## gas-phase oxidative addition CoCp(CO) + SiH4 → CoH(SiH3)Cp(CO)
collision-limit rate theory on PW6B95-D3(BJ)//ωB97X-D3(BJ) results
remark: the same calculation in ωB97M-V missed its lab check on rates; no saddle was found, and the real rate may be far lower; needs a change of spin, so may be far slower; may be far slower at low pressure
singlet-channel upper bound on log₁₀[k∞(100 °C)/(cm³ molecule⁻¹ s⁻¹)]: -9.4
singlet-channel upper bound on log₁₀[k∞(200 °C)/(cm³ molecule⁻¹ s⁻¹)]: -9.4
singlet-channel upper bound on log₁₀[k∞(300 °C)/(cm³ molecule⁻¹ s⁻¹)]: -9.7
singlet-channel upper bound on log₁₀[k∞(400 °C)/(cm³ molecule⁻¹ s⁻¹)]: -10.1

## gas-phase reaction Hf(CH3O)3Cp + Si(O)(OSiH3)2 → Hf(OSi(OSiH3)2(cyclo[CHCHCHCHCH]))(CH3O)3, second reactant: a molecular model of a silanone, which is an Si=O; surface modeled: silica
collision theory for hard spheres 5 Å across results
remark: not checked against measurements; no saddle was found, and the real rate may be far lower
base-10 logarithm of an upper limit to the limiting high-pressure rate constant k∞ in cm³ molecule⁻¹ s⁻¹ at 100 °C: -9.7
base-10 logarithm of an upper limit to the limiting high-pressure rate constant k∞ in cm³ molecule⁻¹ s⁻¹ at 200 °C: -9.6
base-10 logarithm of an upper limit to the limiting high-pressure rate constant k∞ in cm³ molecule⁻¹ s⁻¹ at 300 °C: -9.6
base-10 logarithm of an upper limit to the limiting high-pressure rate constant k∞ in cm³ molecule⁻¹ s⁻¹ at 400 °C: -9.5

## ligand-exchange pathway from MoBr4 + AlCl3 to MoBr3Cl + AlBrCl2 in the gas phase
collision-limit rate theory on r2SCAN-D4//ωB97X-D3(BJ) results
remark: not checked against measurements; no saddle was found, and the real rate may be far lower
base-10 logarithm of an upper limit to the limiting high-pressure rate constant k∞ in cm³ molecule⁻¹ s⁻¹ at 100 °C: -9.9
base-10 logarithm of an upper limit to the limiting high-pressure rate constant k∞ in cm³ molecule⁻¹ s⁻¹ at 200 °C: -9.8
base-10 logarithm of an upper limit to the limiting high-pressure rate constant k∞ in cm³ molecule⁻¹ s⁻¹ at 300 °C: -9.7
base-10 logarithm of an upper limit to the limiting high-pressure rate constant k∞ in cm³ molecule⁻¹ s⁻¹ at 400 °C: -9.6

## gas-phase formation of ScBr2I and HBr from ScBr3 and HI by protonolysis
collision-limit rate theory on r2SCAN-D4//ωB97X-D3(BJ) results
remark: the same calculation in ωB97M-V missed its lab check on rates; no saddle was found, and the real rate may be far lower
base-10 logarithm of an upper limit to the limiting high-pressure rate constant k∞ in cm³ molecule⁻¹ s⁻¹ at 100 °C: -10.8
base-10 logarithm of an upper limit to the limiting high-pressure rate constant k∞ in cm³ molecule⁻¹ s⁻¹ at 200 °C: -10.5
base-10 logarithm of an upper limit to the limiting high-pressure rate constant k∞ in cm³ molecule⁻¹ s⁻¹ at 300 °C: -10.2
base-10 logarithm of an upper limit to the limiting high-pressure rate constant k∞ in cm³ molecule⁻¹ s⁻¹ at 400 °C: -10.1

## ScCl3 + Al(N(CH3)2)3 → Sc(N(CH3)2)Cl2 + Al(N(CH3)2)2Cl (ligand exchange, gas phase)
collision theory for hard spheres 5 Å across results
remark: not checked against measurements; no saddle was found, and the real rate may be far lower; the pair may be trapped as a complex
base-10 logarithm of an upper limit to the limiting high-pressure rate constant k∞ in cm³ molecule⁻¹ s⁻¹ at 100 °C: -9.6
base-10 logarithm of an upper limit to the limiting high-pressure rate constant k∞ in cm³ molecule⁻¹ s⁻¹ at 200 °C: -9.6
base-10 logarithm of an upper limit to the limiting high-pressure rate constant k∞ in cm³ molecule⁻¹ s⁻¹ at 300 °C: -9.5
base-10 logarithm of an upper limit to the limiting high-pressure rate constant k∞ in cm³ molecule⁻¹ s⁻¹ at 400 °C: -9.5

## protolysis reaction AlF3(g) + HN(CH3)2(g) → Al(N(CH3)2)F2(g) + HF(g)
collision-limit rate theory on ωB97M-V//ωB97X-D3(BJ) results
remark: this method missed its lab check on rates; no saddle was found, and the real rate may be far lower; the pair may be trapped as a complex
base-10 logarithm of an upper limit to the limiting high-pressure rate constant k∞ in cm³ molecule⁻¹ s⁻¹ at 100 °C: -21.0
base-10 logarithm of an upper limit to the limiting high-pressure rate constant k∞ in cm³ molecule⁻¹ s⁻¹ at 200 °C: -18.7
base-10 logarithm of an upper limit to the limiting high-pressure rate constant k∞ in cm³ molecule⁻¹ s⁻¹ at 300 °C: -17.1
base-10 logarithm of an upper limit to the limiting high-pressure rate constant k∞ in cm³ molecule⁻¹ s⁻¹ at 400 °C: -16.0

## the gas-phase ligand exchange AlF3 + AlI3 → AlF2I + AlFI2
collision-limit rate theory on ωB97M-V//ωB97X-D3(BJ) results
remark: not checked against measurements; no saddle was found, and the real rate may be far lower; the pair may be trapped as a complex
base-10 logarithm of an upper limit to the limiting high-pressure rate constant k∞ in cm³ molecule⁻¹ s⁻¹ at 100 °C: -9.6
base-10 logarithm of an upper limit to the limiting high-pressure rate constant k∞ in cm³ molecule⁻¹ s⁻¹ at 200 °C: -9.6
base-10 logarithm of an upper limit to the limiting high-pressure rate constant k∞ in cm³ molecule⁻¹ s⁻¹ at 300 °C: -9.5
base-10 logarithm of an upper limit to the limiting high-pressure rate constant k∞ in cm³ molecule⁻¹ s⁻¹ at 400 °C: -9.5

## gas-phase ligand exchange ZnCl2 + SiH3N(CH3)2 → Zn(N(CH3)2)Cl + SiH3Cl
collision-limit rate theory on ωB97M-V//ωB97X-D3(BJ) results
remark: not checked against measurements; no saddle was found, and the real rate may be far lower
base-10 logarithm of an upper limit to the limiting high-pressure rate constant k∞ in cm³ molecule⁻¹ s⁻¹ at 100 °C: -19.6
base-10 logarithm of an upper limit to the limiting high-pressure rate constant k∞ in cm³ molecule⁻¹ s⁻¹ at 200 °C: -17.3
base-10 logarithm of an upper limit to the limiting high-pressure rate constant k∞ in cm³ molecule⁻¹ s⁻¹ at 300 °C: -15.9
base-10 logarithm of an upper limit to the limiting high-pressure rate constant k∞ in cm³ molecule⁻¹ s⁻¹ at 400 °C: -14.9